Calculated properties

Cs4TlI4Cl [I4] was studied in HSE06 hybrid DFT, where its calculated lowest direct bandgap equals 4.682 eV.
Within HSE06 hybrid DFT, NaAg₂InCl₆ [R3, no. 146] ((0001) in-plane biaxial strain of -4.5%) is found to have a calculated lowest direct bandgap of 3.174 eV.